{"compound": "wurtzite cadmium telluride(10-10) slab", "system": "11.9 Å film", "method": "GGA-PBEsol", "EA [eV]": 4.05, "observed": "CdTe (cubic, F-43m): electron affinity 4.28 eV"}
{"compound": "ordered Ge1.5Si1.5N4", "space_group": "P-6", "system": "Al at the Si position, 1 in 6", "method": "GGA-PBE", "remark": "doubtful: it includes the strain energy of another functional's geometry", "substitution energy [eV]": 1.17}
{"compound": "Ba2SrTi3O9", "space_group": "Cm", "system": "Ta at the Ti position (site 3 of 3), 1 in 6", "method": "GGA-PBE", "substitution energy [eV]": 0.47}
{"compound": "Ca2SnPCl3", "space_group": "P4/mmm", "system": "Se at the P position, 1 in 4", "method": "r2SCAN meta-GGA", "density of states within about 0.4 eV of the Fermi energy [states/eV per atom]": 0.145}
{"compound": "NbWMo2S8", "space_group": "Pmm2", "system": "neutral W interstitial, 24-atom cell, from the pure elements", "method": "optB88-vdW", "remark": "doubtful: it includes the strain energy of another functional's geometry", "energy of formation [eV]": 1.49}
{"compound": "HfNi2Si2", "space_group": "I4/mmm", "system": "Sc at the Hf position, 1 in 5", "method": "GGA-PBE", "density of states within about 0.4 eV of the Fermi energy [states/eV per atom]": 0.552}
{"compound": "InCu3O2", "space_group": "R-3m", "system": "(0001) surface, 9.8 Å film", "method": "RPBE", "theoretical direct band gap [eV]": 0.189}
{"compound": "RbKTiCl6", "space_group": "F-43m", "method": "r2SCAN meta-GGA", "remark": "doubtful", "hole effective mass (harmonic mean over directions) [m_0]": 1.530}
{"compound": "rock-salt hafnium nitride(001) slab", "system": "18.0 Å film", "method": "r2SCAN meta-GGA", "vacuum work function [eV]": 2.08, "observed": "HfN (Fm-3m): work function 3.7 eV"}
{"compound": "Pt2SSe2Te", "space_group": "Pm", "method": "PBE+D3(BJ)", "density of states within about 0.4 eV of the Fermi energy [states/eV per atom]": 0.285}
{"compound": "aluminum antimonide (AlSb)", "space_group": "P3m1", "system": "neutral interstitial H, under +2.25% of biaxial strain in the (0001) plane, 36-atom cell", "method": "DFT-LDA", "maximum host-atom displacement [Å]": 0.999}
{"compound": "In4AlGa3Se4Te4", "system": "freestanding sheet", "method": "GGA-PBE", "remark": "doubtful", "ionization potential [eV]": 5.04}
{"compound": "Hf2ZrS6", "space_group": "P-31m", "method": "SevenNet-0+D3(BJ) (machine-learned potential)", "cell volume per atom [Å^3/atom]": 21.6}
{"compound": "TiSSe", "space_group": "P63mc", "system": "freestanding sheet, 3 layers", "method": "DFT-LDA", "theoretical band gap [eV]": 0.16}
{"compound": "fcc scandium", "method": "GGA-PBEsol", "remark": "doubtful: the k-mesh, or the interpolation on it, may be too coarse", "density of states within about 0.4 eV of the Fermi energy [states/eV per atom]": 1.787}
{"compound": "GeSi2N4", "space_group": "P21/m", "system": "(010) surface, 4.4 Å film", "method": "PBE0@PBE", "EA [eV]": 4.56}
{"compound": "SnGeSi4N8", "space_group": "Pm", "method": "GGA-PBEsol", "a [Å]": 7.895, "b lattice parameter [Å]": 3.019, "unit cell dimension c [Å]": 7.924}
{"compound": "NbWS2Se2", "space_group": "P-6m2", "system": "vanadium at the Nb position, 1 in 4", "method": "PET-OMat-S (machine-learned potential)", "remark": "doubtful: it includes the strain energy of another functional's geometry", "substitution energy [eV]": 0.18}
{"compound": "ordered Sn0.5Ge0.5Te(010) slab", "space_group": "Cm", "system": "8.6 Å film", "method": "SevenNet-l3i5 (machine-learned potential)", "E_surf [J/m2]": 0.22}
{"compound": "paraelectric antimony sulfoiodide", "system": "Ge at the Sb position, 1 in 8", "method": "SevenNet-l3i5+D3(BJ) (machine-learned potential)", "substitution energy [eV]": 0.33}
{"compound": "anduoite (ruthenium diarsenide)", "system": "(100) face, 10.9 Å film", "method": "GGA-PBE", "vacuum work function [eV]": 4.81}
{"compound": "CdTiBr6", "system": "freestanding sheet", "method": "HSE03", "theoretical band gap [eV]": 2.42}
{"compound": "MgScGaO4(11-20) slab", "space_group": "R3m", "system": "6.6 Å film", "method": "MACE-MPA-0 (machine-learned potential)", "E_surf [J/m2]": 1.07}
{"compound": "WMoSe2Te2", "space_group": "Pmn21", "system": "sheet, 1 layer", "method": "r²SCAN+D3(BJ)", "energy of cleavage [J/m2]": 0.44}
{"compound": "half-Heusler MgCuSn(110) slab", "system": "4.4 Å film", "method": "GGA-PBE", "vacuum work function [eV]": 4.14}
{"compound": "NiFe", "space_group": "C2/m", "method": "GGA-PBEsol", "shortest interatomic distance d_min [Å]": 2.425}
{"compound": "lanthanum yttrium oxide (LaYO3)", "space_group": "P3m1", "system": "(11-20) face, 5.7 Å film", "method": "GGA-PBE", "EA [eV]": 1.24}
{"compound": "monoclinic zirconia(001) slab", "space_group": "P21/c", "system": "10.4 Å film", "method": "GGA-PBE", "EA [eV]": 3.35, "observed": "ZrO2 (phase not stated): electron affinity 2.4 eV"}
{"compound": "YTiGe(100) slab", "space_group": "P4/nmm", "system": "6.0 Å film", "method": "DFT-LDA", "density of states within about 0.2 eV of the Fermi energy [states/eV per atom]": 1.458}
{"compound": "CeLaAl2Si2", "space_group": "Imm2", "method": "GGA-PBE", "a [Å]": 4.272, "b lattice parameter [Å]": 4.274, "unit cell dimension c [Å]": 14.65, "density [g/cm³]": 4.831, "mean nearest-neighbour (NN) spacing [Å]": 2.705, "shortest interatomic distance d_min [Å]": 2.412}
{"compound": "TaWS4", "space_group": "Cm", "system": "neutral Ta interstitial, 36-atom cell", "method": "PBE+D3(BJ)", "maximum host-atom displacement [Å]": 0.181}
{"compound": "In2AlGaS6", "space_group": "P1", "method": "r2SCAN meta-GGA", "formation energy per atom [eV atom⁻¹]": -0.88}